Within TASK, oxygen-vacancy–sulfur complex near the interface of an amorphous Al<sub>2</sub>O<sub>3</sub> film on amorphous In<sub>3</sub>GaZn<sub>2</sub>O<sub>8</sub> (0.4 Å deep in a-In<sub>3</sub>GaZn<sub>2</sub>O<sub>8</sub>, measured from interface 1) (remark: one site in one model; a metastable level in HSE06; the glass itself may hold the carrier; the passivant doesn't stay bonded at the defect; includes a wider rearrangement of the stack; the same calculation in HSE06 missed its lab check) is found to have an E(+3/+2) − E<sub>V</sub>, with E<sub>V</sub> of amorphous In<sub>3</sub>GaZn<sub>2</sub>O<sub>8</sub> of 0.16 eV.

O vacancy decorated with 2 H atoms near the amorphous HfO<sub>2</sub>/amorphous In<sub>3</sub>GaZn<sub>2</sub>O<sub>8</sub> interface (0.5 Å deep in a-In<sub>3</sub>GaZn<sub>2</sub>O<sub>8</sub>, measured from interface 2) was studied in DFT-HSE06 (remark: one site in one model; one charge is only metastable; the glass itself may hold the carrier; the passivant doesn't stay bonded at the defect; the defect moves or rebonds away from this site; its depth differs with its charge; this method missed its lab check), where its E(+4/+2) − E<sub>V</sub>, with E<sub>V</sub> of amorphous In<sub>3</sub>GaZn<sub>2</sub>O<sub>8</sub> equals 2.44 eV.